{"formula": "O-vacancy defect near the interface of an amorphous Hf0.5Zr0.5O2 film on amorphous SiO2", "case": "0.3 Å deep in the a-Hf0.5Zr0.5O2 layer measured from interface 1, bonded to 1 Si and 1 Zr", "xc": "DFT-HSE06", "remark": "one site in one model; a metastable level; a lower structure may be missing; this method missed its lab check", "thermodynamic charge-state transition energy (+2/+1) measured from the valence band top of amorphous Hf0.5Zr0.5O2 [eV]": 4.09, "trap depth below the conduction band of amorphous Hf0.5Zr0.5O2, +2/+1 transition [eV]": 1.22, "thermodynamic charge-state transition energy (+2/+1) measured from the valence band top of amorphous SiO2 [eV]": 4.87, "trap depth below the conduction band of amorphous SiO2, +2/+1 transition [eV]": 2.60}